{"compound": "monoclinic Ti2TaNbCu8", "space_group": "C2/m", "system": "+1% isotropic strain within the (010) plane", "method": "PET-OMAD-S (machine-learned potential)", "volume [Å³/atom]": 13.2}
{"compound": "hexagonal Hf4AuN2S", "space_group": "P-6m2", "method": "HSE06", "volume [Å³/atom]": 15.0}
{"compound": "orthorhombic BaScLiSSe2", "space_group": "Cmcm", "method": "r2SCAN", "longest distance from S to its first shell of neighbours [Å]": 2.636}
{"compound": "NbRuAs", "space_group": "F-43m", "system": "on the lattice of NbRuSb", "method": "PBEsol", "static dielectric constant": 44.4}